Calculations on CoRuTa4 (I422, No. 97) with PBEsol yield an elastic constant C33 of 363.8 GPa, an elastic constant C44 of 59.55 GPa, a Poisson's ratio (Hill average) of 0.372, a longitudinal speed of sound in a polycrystal of 4.621 km/s, a transverse speed of sound in a polycrystal of 2.087 km/s and an elastic Debye temperature of 278.4 K.

Calculations on HgMgS2 (R-3m, No. 166) (at 6 GPa) with LDA yield a calculated band gap of 1.0 eV.